Task: estimate the r²SCAN result for indium fluoride (InF3) (space group R-3c, #167).
Answer: elastic constant (C11) 41.2 GPa, elastic constant (C12) -8.5 GPa, elastic constant (C13) 23.1 GPa, elastic constant (C33) 72.4 GPa, elastic constant (C44) 41.5 GPa and elastic constant (C14) -19.5 GPa

Task: estimate the r2SCAN+U result for manganese oxide (Mn7O12) (space group Im-3, #204).
Answer: plasma frequency 1.98 eV, rms Fermi velocity 2.60 ×10⁵ m/s, resistivity times mean free path 34.8 ×10⁻¹⁶ Ω m² and spin polarisation of current 100 %